Computed values

Q: What does RPBE on rescaled r²SCAN geometries give for I in an interstitial position in Ni3Si in Pm-3m, cubic (another low site, I takes a site of Si and pushes that atom out, I next to 11 Ni, one Si atom moved from its own site to a site of Ni, host Ni displaced off the lattice sites, 0.20 Å from the nearest ideal Si site) (remark: not checked against measurements; the lowest interstitial has a host atom off its site, which may take a high barrier to reach; the whole cell distorts with the interstitial, so it may depend much on the cell's size; the small cell strains the interstitial, raising its energy)?
A: The ΔE above r2SCAN's most stable configuration (I with 12 nearest-neighbour Ni, host Ni and Si off their lattice sites), no ZPE is 0.10 eV.

Task: estimate the HSE06 hybrid DFT result for H interstitial close to the Si(001)/Si2N2O interface (d = 1.0 Å into Si from interface 1, 1-fold Si coordination for q = +1, 1-fold for q = -1) (remark: one site in one model; one charge is only metastable; includes a wider rearrangement of the stack; its depth differs with its charge; this method missed its lab check).
Answer: Et − Ev (+1/-1), Si 2.04 eV, depth of the (+1/-1) transition level below the Si conduction band edge -0.91 eV, thermodynamic transition level ε(+1/-1) relative to the valence band maximum of amorphous Si2N2O 3.54 eV and thermodynamic transition level (+1/-1), energy below the conduction band minimum of amorphous Si2N2O 1.47 eV

Task: estimate the HISS + one-dimensional multiphonon theory with HSE06 coupling result for a pair made of O in an interstitial position and O in an interstitial position in beta-Si3N4 in P6_3/m, hexagonal (M_tot = 0 μ_B at q = 0, M_tot = 1 μ_B at q = -1, metastable state at q = 0) (remark: from an extrapolated curve; such values missed their lab check badly, and real capture can be far faster).
Answer: hole capture cross-section σp at room temperature via direct multiphonon emission, defect charge q = -1 before capture 4.4e-15 cm²

Task: estimate the r²SCAN+rVV10 result for a single W adatom on Cu(100) under 3% of biaxial compression (remark: the adatom is metastable, as it's lower once it enters or rearranges the surface; functionals disagree on its spin).
Answer: energy change on exchange with a top-layer atom -1.336 eV

Task: estimate the rev-vdW-DF2 result for the reaction Ni(Me-amd)2* → Ni(CH3NC(CH3)NCH2)(Me-amd)* + H* on Al/Ni-terminated NiAl(110) precovered with 7.3 CH3 per nm² (1.64 nm² cell, Me-amd: N,N'-dimethylacetamidinate) (remark: this method missed its lab check on clean surfaces' barriers; the barrier may be far too high, as the path may not begin at the reactant's lowest pose; the surface itself rearranges; the layer rearranges into a higher form than its reference, and a lower one may exist; the clean surface was searched harder than the layer; it binds differently on the clean surface).
Answer: coverage-induced shift of the transition-state energy from its clean-surface value, both relative to the gas phase 2.61 eV

Task: estimate the PBEsol on r²SCAN geometries result for Y interstitial in a-ZrO2 (charge: +3, configurational average over supercells) (remark: not checked against measurements; a learned potential made the glass; a lower path may be missing).
Answer: migration barrier over 10 Å from the lowest-energy site 4.24 eV

Task: estimate the harmonic transition-state theory on r²SCAN+rVV10//rev-vdW-DF2 result for the surface reaction SiClI_ads → SiCl_ads + I_ads on CoSi2(110), Co/Si termination (remark: the same calculation in rev-vdW-DF2 missed its lab check on barriers).
Answer: log10 of the forward rate coefficient in s⁻¹ at 200 °C 9.5, log10 of the forward rate coefficient in s⁻¹ at 300 °C 10.0, log10 of the forward rate coefficient in s⁻¹ at 400 °C 10.4 and log10 of the reverse rate constant in s⁻¹ at 300 °C, per site at unit coverages 2.0

Q: What does HSE06+rVV10 on r²SCAN+rVV10 geometries give for single Zr atom on suspended single-layer GaSe with one V_Se in the top face (remark: not checked against measurements; assumes that the spin changes freely; a lower state that displaces an atom of the sheet isn't counted)?
A: The activation energy for penetration of the sheet from its lowest-energy site is 2.84 eV.

Task: estimate the RPBE//r²SCAN+rVV10 result for the reaction PbH* + F* → Pb vacancy + PbHF(g) at a top Pb atom (originally bonded to 7 F) on β-PbF2(111) slab (cell area 1.35 nm²) (remark: not checked against measurements; may include a rearrangement of the surface; the vacancy's form may be peculiar to r2SCAN+rVV10).
Answer: E_des of the etch product 1.52 eV

Q: What does DD-r²SCAN give for Li on Mg's site next to Na on Mg's site in MgO in Fm-3m (in its lowest form at each charge) (remark: the pair may not be bound; not checked against measurements)?
A: The lowest principal value of the defect elastic dipole, q = -2, Fermi energy at the valence-band maximum (expansion positive) is 7.8 eV, the middle eigenvalue of the elastic dipole tensor, charge state -2, EF at the valence band maximum (positive for lattice expansion) is 8.0 eV and the largest principal value of the elastic dipole tensor in charge state -2 with the Fermi level at the VBM (positive for lattice expansion) is 8.8 eV.

Q: What does r2SCAN meta-GGA give for an O atom (bonded to 1 In and 3 Zn; 2.99 Å from the defect) at an O vacancy holding two H (charge +2; as one H on metal and a hydroxyl; the missing O was bonded to 2 In and 2 Zn; nearest metals Zn at 1.8 Å, In at 2.4 Å, In at 2.4 Å, Zn at 2.8 Å and Zn at 3.6 Å) in a-InZnO (In:Zn = 1:5) (remark: not checked against measurements; a learned potential made the glass; without the cell's charged background, about 0.2 eV higher per unit of positive charge; with the core hole its sign may differ)?
A: The O 1s binding energy shift without final-state effects, relative to the O average in the defect-free film is 0.06 eV and the initial-state O 1s core-level binding energy shift relative to the same atom in the defect-free structure is 0.28 eV.

Q: What does HSE06 hybrid DFT give for hydrogen interstitial (H_i) in amorphous In-Zn oxide with In:Zn = 1:1 (simulation cell of 162 atoms, sample ID 1, Fermi level at the conduction band bottom, energies vs. ½H2) (remark: a learned potential made the glass; the activation energy is too high, to judge by measurements)?
A: The formation plus migration energy for long-range diffusion, from the lowest-energy site, charge state +1 is -0.05 eV.

Task: estimate the harmonic transition-state theory on rev-vdW-DF2 result for the reaction Cu(dmap)2* → Cu(dmap)* + dmap* on Al-terminated θ-CuAl2(001) (dmap: 1-dimethylamino-2-propoxide) (remark: this method missed its lab check on barriers).
Answer: log10 of the reverse rate constant in s⁻¹ at 300 °C, per site at unit coverages 2.3 and log10 of the reactive sticking probability at 300 °C 0.0

Task: estimate the r²SCAN+rVV10 result for polar orthorhombic (Pca21) Hf0.5Zr0.5O2 with Y on 12.5% of the cation sites and Mo on 6.25% of the cation sites (stress-free, one quasi-random Hf13Zr13Y4Mo2O64 cell).
Answer: Born effective charge Z* of Y (average) 4.06 e, Born effective charge Z* of Hf (average) 5.28 e, Born effective charge Z* of Zr (average) 5.34 e, Born effective charge Z* of Mo (average) 6.16 e and Born effective charge Z* of O (average) -2.60 e

Q: What does LAK with a full core hole on r²SCAN geometries give for an O atom (neighbours Zn at 1.90 Å (which has 4 O), Zn at 1.90 Å (4 O), Zn at 1.91 Å (4 O)) in a-GaZnO (Ga:Zn = 1:2) (no defects, quench #3, broadening = 1 eV, energy calibrated to expt. ZnO peak) (remark: such values missed their lab check; a learned potential made the glass)?
A: The O K-edge XANES onset energy at σ = 0.25 Mb is 531.35 eV, the centroid energy of the O K-edge absorption spectrum between 528 and 548 eV is 538.47 eV, the O K-edge XAS peak position (1st of 3 peaks) is 534.4 eV, the position of the 2nd of 3 oxygen K-edge absorption peaks is 536.5 eV and the energy position of peak 3 of 3 in the O K-edge absorption spectrum is 542.2 eV.

Q: What does r2SCAN meta-GGA give for Nb_Hf in the Mo(110)/m-HfO2(010)/Mo(110) stack (2.4 Å from the terminating plane of the electrode at interface 1, local bonding 1 Mo + 5 O, density per area 9.4×10¹³ cm⁻²) (remark: one site in one model; includes another atom's leaving its site; not checked against measurements)?
A: The formation energy at the electrode's Fermi level (against bcc Nb and hcp Hf) is 2.30 eV.